formula	case	method	remark	estimated outward kinetic energy of the ejected H atom after a recoil of 3.932 eV [eV]	estimated outward kinetic energy of the ejected H atom after a recoil of 4.148 eV [eV]	estimated outward kinetic energy of the ejected H atom after a recoil of 5.316 eV [eV]
silicon (100) (clean p(2×2) asymmetric-dimer starting surface, HBr uptake 5.1 nm⁻²)	recoil ejection of H from the surface, H atom 1.07 Å below the topmost atom, with 1 H-Si bond to the surface, recoil along the outward surface normal, 1.18 nm² cell, 0 K	r2SCAN molecular dynamics	not checked against measurements	0.07	0.12	1.44